{"formula": "Ag5Al", "sg": "P4/mmm", "case": "-1.5% uniaxial strain along [100]", "xc": "PET-OMAD-S (machine-learned potential)", "V/N [Å^3/atom]": 16.3}
{"formula": "PtAg2Cu4", "sg": "I4/mmm", "xc": "vdW-DF-cx", "ΔH_f [eV/atom]": 0.19}
{"formula": "boron monoselenide", "sg": "R-3m, no. 166", "case": "P = 1.5 GPa", "xc": "HSE06+D3(BJ)", "calculated direct band gap [eV]": 3.847}
{"formula": "MgScIrGe", "sg": "F-43m", "xc": "MS0", "remark": "doubtful: the gap is so narrow that the bands may be inverted", "harmonic average of the effective mass of holes over crystal directions [m0]": 0.362}
{"formula": "AgBa2NPt", "sg": "P4/mmm, no. 123", "xc": "SevenNet-0 (machine-learned potential)", "ΔH_f [eV/atom]": -0.56}
{"formula": "AlAs4GaIn2", "sg": "Pm, no. 6", "xc": "DFT (LDA)", "remark": "doubtful: it includes the strain energy of another functional's geometry", "mixing enthalpy with respect to Amm2 In3AlAs4 and Amm2 Ga3AlAs4 [meV atom⁻¹]": 14.60}
{"formula": "CsLiMnTe2", "sg": "I-4m2, no. 119", "case": "+0.8% (001) biaxial strain", "xc": "PBEsol+DMFT", "remark": "not the ground state", "largest persistent d-electron local moment in the paramagnet [μB]": 4.817, "largest equal-time local magnetic moment of any d shell [μB]": 4.836}
{"formula": "Be4CN8Si3", "sg": "C2, no. 5", "xc": "HSE06+BSE", "BSE refractive index at 589 nm": 2.130}
{"formula": "BeCd4Te5", "sg": "R3m, no. 160", "case": "uniaxial strain ε = +1% along [0001]", "xc": "DFT-r2SCAN", "remark": "without LO-TO splitting", "highest Γ-point phonon frequency [cm⁻¹]": 456}
{"formula": "AgCu2Pd6Zn3", "sg": "P-1, no. 2", "xc": "PET-MAD-S 1.6 (machine-learned potential)", "polycrystalline transverse sound velocity [km s⁻¹]": 2.083, "θ_D^el [K]": 288.0}
{"formula": "As2BaNbRh", "sg": "I-4m2, no. 119", "xc": "MACE-MPA-0 (machine-learned potential)", "wavenumber of the lowest-lying optical phonon at the Brillouin zone centre (negative if imaginary) [cm⁻¹]": 49.29}
{"formula": "MgCdHgZnSe4", "sg": "Pm", "xc": "HLE16", "conduction-band effective mass [m0]": 0.19}
{"formula": "Pb6S5Te", "sg": "C2/m", "xc": "rev-vdW-DF2", "V/N [Å^3/atom]": 29.0}
{"formula": "FeNiZr4", "sg": "P4/mmm, no. 123", "xc": "EAM (force field)", "V/N [Å^3/atom]": 18.0}
{"formula": "Te4Sb3AsCl4", "sg": "Cm", "xc": "r2SCAN+D3(BJ)", "remark": "without LO-TO splitting", "highest Γ-point phonon frequency [cm⁻¹]": 217}
{"formula": "ordered Ge0.625Si0.375", "sg": "R3m, no. 160", "case": "uniaxial strain ε = +2.4% along [11-20]", "xc": "HSEsol", "calculated direct band gap [eV]": 1.050, "elastic strain energy [meV atom⁻¹]": 5.845, "stress along the uniaxial loading direction (positive for tension) [GPa]": 3.614}